Calculated properties

hexagonal Ni$_{2}$TaAl in P6$_{3}$/mmc was studied in r²SCAN, where its DOS at E$_{F}$ equals 0.48 per eV per atom.
Within r²SCAN, hexagonal Sc$_{3}$ZnAl$_{3}$Ge$_{2}$ in P$\bar{6}$2m is found to have a DOS at E$_{F}$ of 0.48 per eV per atom.
Within r²SCAN, trigonal Ce$_{2}$PO$_{2}$ in P$\bar{3}$m1 is found to have a DOS at E$_{F}$ of 1.06 per eV per atom.
Rh5ZnB2 in Immm was studied in r²SCAN, where its DOS at E$_{F}$ equals 0.68 per eV per atom.